low quartz (SiO$_2$), Mg at the Si position complexed with an O vacancy | r2SCAN meta-GGA (remark: the host may rearrange around Mg_Si(0)) | E$_b$ for Mg$_\text{Si}^{0}$ + V$_\text{O}^{0}$ ⇌ (Mg$_\text{Si}$-V$_\text{O}$)$^{0}$ (isolated defects minus complex) 5.36 eV
tetragonal scheelite BiVO4 (I41/a), Bi vacancy | r²SCAN with HSE06 band edges | number of unpaired electrons per defect of charge +3 0.00 | number of unpaired electrons per defect of charge +2 1 | number of unpaired electrons per defect of charge +1 0.00 | number of unpaired electrons per defect of charge -3 0.00